[HSE06 hybrid DFT] wurtz-stannite AgCd2GaS4, aluminum on the gallium site (Al_Ga), 1-in-4 replacement: lattice constant a = 8.200 Å, lattice constant b = 6.942 Å, lattice constant c = 6.638 Å, mean distance from the doped site to its 4 nearest neighbours = 2.263 Å, change in volume per atom = -0.221 %
[DFT (PBEsol)] Zr2FeSi2 (C2/m), (010) surface, 7.7 Å film: work function = 4.18 eV